DFT results

1. CuPt-ordered InAlP2 (R3m), (11-20) surface, 6.0 Å film: AM05 (remark: doubtful: it includes the strain energy of another functional's geometry) surface energy 0.8 J/m2
2. hieratite (potassium silicofluoride), (110) surface plane, thickness t = 8.6 Å: r²SCAN surface energy 0.2 J/m2